| Formula | Symmetry | Case | Functional | E<sub>surf</sub> [J/m²] |
|---|---|---|---|---|
| ordered PtGe<sub>0.5</sub>Si<sub>0.5</sub>(110) surface | P4mm | 9.8 Å film | MACE-MPA-0 (machine-learned potential) | 0.70 |